Simulation summary

- Na4Ta3NbO12 [Im-3m]: GGA-PBEsol (remark: doubtful) mean electron effective mass 0.40 m_e